crystal & symmetry & case & method & remark & result \\
\hline
C49 TiSi$_{2}$ & Cmcm & dilute boron dopant on a silicon site & r²SCAN & - & heat of solution at saturation 1.18 eV; change of volume -6.9 Å³ per solute atom \\
Fe3Si2O8 & P21/c & (100) surface, ending in O over FeSiO2, from the bulk band edges & HSE & - & ionization potential 7.07 eV \\
Lu3B5O12 & Pmna & N on O's site, site 4g at 0.25 0.66 0.25, in the growth that favours it most & r2SCAN with HSE06 band edges & further charges may be stable & formation energy with Fermi level at valence band top (charge 0) 2.89 eV; formation energy with Fermi level at valence band top (charge -1) 4.93 eV \\
HgCdS$_{2}$ & Pna2$_{1}$ & antisite sulfur on the cadmium sublattice & r2SCAN+rVV10 with HSE06 band edges & further charges may be stable & zero phonon line (hole capture at charge 0) 0.67 eV; relaxation energy (hole capture at charge 0) 0.35 eV; mean phonon energy (hole capture at charge 0) 21 meV; lower bound on the Huang Rhys factor (hole capture at charge 0) 17.2; classical barrier to nonradiative capture (hole capture at charge 0) 0.07 eV \\
ZnAlCrS$_{4}$(101) & Imma & terminated by a half-occupied layer of Al, with Zn beneath & r²SCAN & - & surface energy 1.02 J/m² \\
Y2NiMnO6 & P21/c & (10-1) surface, ending in O over O and O, from the bulk band edges & HSE & - & ionization potential 6.57 eV \\
Ti$_{2}$MnGa(101) & P4/mmm & Ti-terminated, with Ga beneath & r²SCAN & - & work function 3.92 eV \\
Ag2Ga2Se3S & C2 & (001) surface, ending in Ag over Se, from the bulk band edges & HSE & - & ionization potential 5.92 eV \\
K$_{4}$B$_{10}$O$_{15}$(OH)$_{4}$ & C2/c & chlorine dopant on an oxygen site, at (0.02, 0.21, 0.63), Wyckoff 8f, defect E$_{form}$ minimized over allowed chemical potentials & r2SCAN with HSE06 band edges & - & formation energy with Fermi level in mid gap 3.57 eV \\
gupeiite (Fe$_{3}$Si) & - & arsenic dissolved at low concentration & r²SCAN & it replaces Si; with a chemical potential of -0.62 eV for the replaced atom & heat of solution from its element 0.42 eV \\
CaY$_{2}$O$_{4}$(311) & Fd-3m & terminated by a half-occupied layer of Y, with 3 O beneath & r²SCAN & - & outer atoms move out from slab middle (Y) -0.05 Å \\
8H-SiC & - & boron dopant on a silicon site, 2b site (1/3, 2/3, 0.75) & HSE & further charges may be stable & emission width at 300 K (electron capture at charge 0) 0.70 eV \\
K2NaNiF6 & I4/mmm & (100) surface, ending in 2 F over K2NaNiF2 & r2SCAN+U & - & surface energy 0.55 J/m² \\
BaCuSeF(102) & P4/nmm & CuF-terminated, with Ba beneath & r²SCAN & - & outer atoms move out from slab middle (Cu) -0.59 Å; outer atoms move out from slab middle (F) 0.03 Å \\
h-BN & P63/mmc & C on B's site next to C on B's site & PBE0 & - & transition level above valence band (+2/+1) 2.45 eV; transition level above valence band (+1/0) 4.19 eV; transition level above valence band (0/-1) 5.61 eV \\
HfSnS$_{3}$ & Pnma & antisite hafnium on the tin sublattice, in the growth regime where the defect forms most readily & r2SCAN+rVV10 with HSE06 band edges & further charges may be stable & formation energy with Fermi level in mid gap 1.69 eV \\
LiIrSn4 & I4/mcm & (110) surface, ending in Sn over LiIr & r²SCAN & - & work function 4.03 eV \\
MnNb$_{3}$S$_{6}$(0001) & P6$_{3}$22 & Mn-terminated, with 3 S beneath and, on the other side, terminated by 3 S, with 3 Nb beneath & r²SCAN & - & mean surface energy 0.70 J/m²; mean tensile surface stress averaged over directions 0.0 N/m \\
YIn$_{3}$S$_{6}$ & P2$_{1}$/m & tin dopant on an indium site, 2e position (0.98, 0.25, 0.7), grown under conditions most conducive to this defect & r2SCAN with HSE06 band edges & - & formation energy with Fermi level at valence band top (charge +1) -1.13 eV; formation energy with Fermi level at valence band top (charge -1) 2.25 eV \\
Rb$_{2}$TbScTe$_{4}$ & P2/m & barium dopant on a rubidium site, Wyckoff position 1e at (0.5, 0.5, 0) & HSE & 4f levels left out & transition level above valence band (+1/0) 1.66 eV; transition level below conduction band (+1/0) 0.05 eV \\
ZrCrSi$_{2}$ & Pbam & neutral vacant chromium site, under Cr-rich conditions, 8i site with fractional coordinates 0.08, 0.75, 0.25 & r²SCAN & - & defect formation energy 1.73 eV \\
alpha-quartz SiO2 & P3221 & As on Si's site next to a vacancy of O & HSE & at or just beyond a band edge in HSE06 & transition level above valence band (-1/-2) 7.78 eV; transition level below conduction band (-1/-2) 0.01 eV \\
Y$_{10}$IrAl$_{3}$(10-11) & P6$_{3}$/mmc & terminated by a half-occupied layer of Y, with Y and 2 Al beneath & r²SCAN & - & tensile surface stress averaged over directions 1.3 N/m \\
HfSiO4 & I41/amd & N on O's site next to P on Si's site & HSE & N_O–P_Si(+5) may not be converged & transition level above valence band (+5/+2) 0.82 eV; transition level below conduction band (+5/+2) 6.42 eV \\